Simulation summary

In-substituted wurtzite GaN (8.33% cation-site substitution) ((0001) film at -1% biaxial strain, one quasi-random Ga44In4N48 cell, uniform polarization reversal through the layered hexagonal structure) was studied in HSE06 on r²SCAN+rVV10 geometries, where its computed band gap Eg (at the transition state) equals 3.19 eV.
Within HSE06 on r²SCAN+rVV10 geometries, polar orthorhombic (Pca21) ZrO2 with La on 6.25% of the cation sites and Ta on 6.25% of the cation sites ((001) film at -2% biaxial strain, one quasi-random Zr28La2Ta2O64 cell, uniform polarization reversal through the tetragonal structure) is found to have a computed band gap Eg (at the transition state) of 5.36 eV.
wurtzite AlN co-doped with Zn (8.33% of cation sites) and Ge (8.33% of cation sites) (stress-free, one quasi-random Al40Zn4Ge4N48 cell, lowest unconstrained path found for polarization reversal in 48 formula units) was studied in HSE06 on r²SCAN+rVV10 geometries, where its computed band gap Eg (at the transition state) equals 3.93 eV.
6-layer WS2 with the layer registry AbA/BcB/CaC/BcB/AbA/BcB (sites lettered from the bottom, anions in capitals) was studied in HSE06 on r²SCAN+rVV10 geometries (remark: not checked against measurements), where its computed band gap Eg equals 1.64 eV.
GaN, layered hexagonal, buckling suppressed by constraint, cation-site dopants Ca (25%) and Nb (12.5%) (stress-free, one quasi-random Ga30Ca12Nb6N48 cell) was studied in r2SCAN (remark: the same calculation in HSE06 missed its lab check), where its computed band gap Eg (counting any defect levels) equals 1.39 eV.
wurtzite AlN co-doped with Mg (16.7% of cation sites) and Zr (16.7% of cation sites) ((0001) film at -3% biaxial strain, one quasi-random Al32Mg8Zr8N48 cell, uniform polarization reversal through the layered hexagonal structure) was studied in HSE06 on r²SCAN+rVV10 geometries, where its computed band gap Eg (at the transition state) equals 2.05 eV.
polar orthorhombic (Pca21) ZrO2 with Sr on 3.12% of the cation sites and Ta on 6.25% of the cation sites (stress-free, one quasi-random Zr29Ta2SrO64 cell, uniform polarization reversal through the tetragonal structure) was studied in HSE06 on r²SCAN+rVV10 geometries, where its computed band gap Eg (at the transition state) equals 5.42 eV.
sphalerite-structure ZnO:(Li,In) with 25 at.% Li and 25 at.% In relative to all cations (stress-free, one quasi-random Zn24Li12In12O48 cell) was studied in HSE06 on r²SCAN+rVV10 geometries (remark: this method missed its lab check), where its computed band gap Eg (counting any defect levels) equals 1.68 eV.